Computed values

Task: estimate the HSE06 (partly with r²SCAN force constants) + T-matrix and Boltzmann transport result for Y on C's site in 3C-SiC (F-43m) (charge +3, Y relaxed off the site, no free-carrier scattering, 1e20 defects/cm³) (remark: the same calculation in r2SCAN missed its lab check on dopants that give free carriers; the defect's scattering is probably a little low; may not be converged in the phonon mesh; from a small supercell, whose images affect the defect strongly).
Answer: reduction of the lattice thermal conductivity at 300 K 75 % and added thermal resistivity at 300 K 5.5 m K/kW

Task: estimate the RPBE//rev-vdW-DF2 result for the (102) surface of RhSi (Pnma) (outer planes as cut: Rh/Si/RhSi/Si at depths of 0.0/0.6/0.9/1.3 Å, axes: 5.6 × 3.1 × 6.4 Å) (remark: not checked against measurements).
Answer: work function 4.62 eV

Task: estimate the r²SCAN result for polar o-phase (Pca21) HfO₂ containing uncompensated O vacancies at a site concentration of 3.12% (monodomain (111) film under 0% biaxial epitaxial strain, Hf₃₂O₆₂ cell, long axis along 1, polarization (relative to fluorite) along 3) (remark: not checked against measurements).
Answer: piezoelectric constant d33,f of a clamped film (along its normal) -1.77 pm/V

Q: What does DD-RSH-CAM give for Te-site Sn in zinc-blende ZnTe?
A: The zero phonon line (electron capture at charge 0) is 1.60 eV, the relaxation energy (electron capture at charge 0) is 0.35 eV, the mean phonon energy (electron capture at charge 0) is 18 meV, the lower bound on the Huang Rhys factor (electron capture at charge 0) is 19.4, the classical barrier to nonradiative capture (electron capture at charge 0) is 1.12 eV and the emission peak if radiative (electron capture at charge 0) is 1.25 eV.

Task: estimate the optB88-vdW//r²SCAN+rVV10 result for the reaction Mo(NtBu)2(NMe2)2 → Mo(NtBu)2(NMe2)* + NMe2* (Mo(NtBu)2(NMe2)2 = bis(tert-butylimido)bis(dimethylamido)molybdenum) at a full inhibitor layer of (dimethylamino)trimethylsilane (bound by SiMe3(NMe2) → SiC5H14N* + ½ H2; 2.0 per nm²), less one molecule per cell, on clean W(110) (lateral cell area: 1.48 nm²) (remark: not checked against measurements; the inhibitors move aside, over an unknown barrier).
Answer: reaction energy (from the separated reactants to the adsorbed products) -3.14 eV

Q: What does rev-vdW-DF2 on r²SCAN+rVV10 geometries give for one Pb atom on free-standing monolayer h-BN with a six-atom hole (one ring) whose 6 rim atoms each carry one H (remark: the same calculation in r2SCAN+rVV10 missed its lab check)?
A: The binding energy (at its deepest site, against the free atom, positive if bound) is 0.60 eV, the energy relative to the free atom (at the transition state for passing through) is 0.49 eV, the energy relative to an adatom on the pristine sheet (at its deepest site) is -0.11 eV and the energy relative to an adatom on the pristine sheet (at the transition state for passing through) is 0.97 eV.

Q: What does rev-vdW-DF2 give for the reaction Pt(CH3)2(CO)* → Pt(CH3)2* + CO* on Si-terminated PtSi(011) (axes b < a < c) (remark: this method puts whole depositions too far uphill; a pose with a barely broken bond is lower)?
A: The reaction energy (each species adsorbed separately) is 0.01 eV.

Task: estimate the binary-encounter-Bethe (BEB) theory on Hartree-Fock orbitals with an ωB97M-V threshold result for gaseous IrCp(CO)(OH2) (name: aqua(carbonyl)(cyclopentadienyl)iridium) (remark: not checked against measurements; Hartree-Fock's electronic state may differ from DFT's).
Answer: total electron-impact ionization cross section at 50 eV 21.1 Å², total electron-impact ionization cross section at 70 eV 22.4 Å², total electron-impact ionization cross section at 100 eV 22.0 Å², total electron-impact ionization cross section at 200 eV 17.8 Å², total electron-impact ionization cross section at 500 eV 10.6 Å² and total electron-impact ionization cross section at 1000 eV 6.50 Å²

Q: What does HSE06 on r²SCAN+rVV10 geometries give for substitutional Gd_Hf defect at the (110) 180° domain wall of Pca2_1 Hf₀.₅Zr₀.₅O₂ (with the tetragonal pattern reversed and the polar layers in register, cations ordered in planes that alternate along c, charge -1, defect at (0.5, 0.5, 0) of the non-polar parent's cell, one defect per 74 Å² of wall, wall moving with oxygen crossing the cation plane) (remark: not checked against measurements; depends on the cell's width)?
A: The barrier for the same area of wall without the defect is 0.283 eV.

Q: What does PBEsol ΔSCF on r²SCAN+rVV10 geometries give for a surface Si atom (bonded to F and 2 Si, and to O of the adsorbate; 1.4 Å below the adsorbate-free surface's top heavy atom; Si-F 1.61 Å, Si-Si 2.35 Å, Si-adsorbate O 1.65 Å) beside reacted H2O2 (split into 2 × OH (on Si)) on F-terminated Si(100)-(2×1) (one F per dimer atom) (θ = 0.85 nm⁻²) (remark: other products may be lower)?
A: The core-level Si 2p3/2 binding energy (from the vacuum level of the adsorbate-free surface, calibrated to one measured line) is 107.59 eV and the core-level Si 2p3/2 binding-energy shift (relative to the substrate's own line) is 1.96 eV.

Task: estimate the RPBE ΔSCF on r²SCAN+rVV10 geometries result for an As atom (bonded to 3 Rh of the surface) of reacted AsH3 (split into As (on Rh) and 3 × H (on Rh)) on clean Rh(111) (θ = 1.01 nm⁻²) (remark: its lab check passed, but had no case like this; its calibration, in a metal, may not carry over; other products may be lower).
Answer: core-level As 3d5/2 binding energy (from the Fermi level, calibrated to one measured line) 40.60 eV

Q: What does harmonic transition-state theory on r²SCAN+rVV10//rev-vdW-DF2 give for the reaction SiH2SiH2* → 2 SiH2* on Co/Si-terminated CoSi(100) precovered with 12.8 Si per nm² (simulation cell of 1.17 nm² in the surface plane) (remark: the same calculation in rev-vdW-DF2 missed its lab check on clean surfaces' barriers; the slab's lower magnetic state isn't used)?
A: The log10 of the backward rate constant in s⁻¹ (300 °C, per site at unit coverages) is 3.5.

Task: estimate the DD-PBE0 on HSE06 geometries result for a complex of an In vacancy and In-site Sn in Ga1 In1 O4 Zn1 (P2/m) (Ga and Zn ordered in rows, charge -1, spin 1/2, on the In site with 6 O at a mean 2.19 Å and the In site with 6 O at a mean 2.19 Å, about C1 symmetry, nucleus: Ga with 5 O at 1.87 to 2.16 Å, 4.8 Å from the atom with the most spin).
Answer: quadrupole coupling eQVzz/h of ⁶⁹Ga 8.43 MHz and net spin on the atom (in its Voronoi cell) 0.000 electrons

Task: estimate the r²SCAN + T-matrix and Boltzmann transport result for Sn on In's site in zinc-blende InAs (F-43m) (charge +1, no free-carrier scattering, 1e20 defects/cm³) (remark: this method missed its lab check on dopants that give free carriers; the defect's scattering is probably a little low; the host's gap nearly or wholly closes in this functional).
Answer: reduction of the lattice thermal conductivity at 300 K 8.4 % and added thermal resistivity at 300 K 3.8 m K/kW

Task: estimate the PBEsol ΔSCF on r²SCAN+rVV10 geometries result for a C atom (in C3H9HfNO; bonded to 2 H, N and C) of the adsorbed product of the step (O)2Hf(NEtMe)2* + H2O → (O)2Hf(NEtMe)(OH)* + HNEtMe (earlier: Hf(NEtMe)4 binds at O-H and loses NEtMe as HNEtMe, then the grafted group loses NEtMe as HNEtMe to another O-H) on a-SiO₂ with OH coverage of 4.1 nm⁻² (θ = 0.69 nm⁻²) (remark: its lab check passed, but had no case like this; one small patch, and a learned potential made the glass; the surface is metastable, as it has a lower form; the product may have lower forms).
Answer: core-level C 1s binding energy (from the vacuum level of the adsorbate-free surface, calibrated to one measured line) 290.88 eV

Q: What does LAK + Boltzmann transport with a constant relaxation time give for Lu1 Ni1 (Pnma) (r2SCAN-optimized geometry with lattice parameters b < c < a) (remark: the same calculation in r2SCAN missed its lab check on Hall coefficients for a constant mean free path; a component's sign depends on the scattering that is assumed; so anisotropic that a polycrystal's value can lie far from the mean)?
A: The ordinary weak-field Hall coefficient at 295 K (negative if electron-like) (field along a) is 1.52 ×10⁻¹⁰ m³/C, the ordinary weak-field Hall coefficient at 295 K (negative if electron-like) (field along b) is -0.592 ×10⁻¹⁰ m³/C, the ordinary weak-field Hall coefficient at 295 K (negative if electron-like) (field along c) is 1.91 ×10⁻¹⁰ m³/C and the ordinary weak-field Hall coefficient at 295 K (negative if electron-like) (averaged over directions) is 0.946 ×10⁻¹⁰ m³/C.

Q: What does r²SCAN+rVV10 give for initially bare MgO(100), after replacing 2.8 O per nm² by 2 F each (1.41 nm² cell) (remark: a rebuilt layer, which a real surface needn't reach)?
A: The mean Bader charge before the modification (surface Mg bonded to 1 F of the added atoms) is 1.74 e, the mean Bader charge after the modification (surface Mg bonded to 1 F of the added atoms) is 1.75 e, the mean length of the intact back bonds to O before the modification (surface Mg bonded to 1 F of the added atoms) is 2.098 Å and the mean length of the intact back bonds to O after the modification (surface Mg bonded to 1 F of the added atoms) is 2.080 Å.

Task: estimate the rev-vdW-DF2 on r²SCAN+rVV10 geometries result for one Ta atom on free-standing monolayer 1H-MoTe2 with one Te vacancy in the upper face (remark: not checked against measurements; leaving the opening costs more).
Answer: barrier to pass through the sheet from where it lands (from above) 2.19 eV and barrier to pass through the sheet from where it lands (from below) 2.28 eV

Q: What does HISS give for missing O atom with 2 H atoms added, near the boundary of amorphous Al₂O₃ on amorphous In₃GaZn₂O₈ (depth in a-Al₂O₃ = 5.2 Å, relative to interface 1) (remark: one site in one model; the passivant doesn't stay bonded at the defect; the same calculation in HSE06 missed its lab check)?
A: The transition level above valence band of amorphous In3GaZn2O8 (+4/+2) is 2.26 eV.

Q: What does r²SCAN+rVV10 give for wurtzite AlN co-doped with Mg (8.33% of cation sites) and Hf (8.33% of cation sites) ((0001) film, equibiaxial strain -3%, one SQS realization, cell contents Al₄₀Mg₄Hf₄N₄₈) (remark: not checked against measurements)?
A: The lattice constant a is 3.076 Å and the lattice constant c is 5.105 Å.

Q: What does r²SCAN+rVV10 give for [Al(NMe2)3]2 adsorbed on hydroxylated α-Al2O3(0001), with 15.3 bridging OH per nm² (adsorbed without dissociation, 0.73/nm²)?
A: The shortest nonbonded distance from adsorbate H to surface O is 2.38 Å, the largest change in Al-N bond length on adsorption is 0.017 Å and the largest change in C-N bond length on adsorption is 0.010 Å.

Task: estimate the r²SCAN on PBEsol geometries result for randomly placed Mo atoms on Al sites in RuAl (Pm-3m) (6.1 per 100 lattice sites, or 12% of the Al sites).
Answer: rough share of the projected density of states at the Fermi level (on Ru) 97 %, rough share of the projected density of states at the Fermi level (on Al) 0.0 % and rough share of the projected density of states at the Fermi level (on Mo) 3 %

Task: estimate the r²SCAN+rVV10 on rev-vdW-DF2 geometries result for an ordered monolayer of the phosphonic acid C12H27O3P (R-PO(OH)2 → RPO3* + H2, R = dodecyl) on clean Ta(110) (molecules packed at 3.72 per nm², 2 to a cell) (remark: this kind of calculation missed its lab check; such changes were mostly too negative).
Answer: change in work function on coating -2.62 eV

Q: What does r²SCAN+rVV10 give for monoclinic ZrO₂, space group P21/c, with La on 3.12% and Ta on 3.12% of cation sites (stress-free, Zr₃₀LaTaO₆₄ SQS supercell, one configuration) (remark: not checked against measurements)?
A: The Hill bulk modulus is 159 GPa and the Hill shear modulus is 91 GPa.